Computed values

EAM (force field) gives Ta3W2Mo4 (P-3m1) (remark: without LO-TO splitting) a maximum zone-center phonon frequency (no LO-TO splitting) of 238 1/cm.
MACE-MPA-0 (machine-learned potential) predicts that Sr2ZrPt3Sb4 (P-4m2) (remark: without LO-TO splitting) has a maximum zone-center phonon frequency (no LO-TO splitting) of 179 1/cm.
PBEsol predicts that Na2CdGeO4 (I-4) (remark: without LO-TO splitting) has a maximum zone-center phonon frequency (no LO-TO splitting) of 711 1/cm.
PBEsol predicts that La4BiSbSe2 (P2/m) (remark: without LO-TO splitting) has a maximum zone-center phonon frequency (no LO-TO splitting) of 160 1/cm.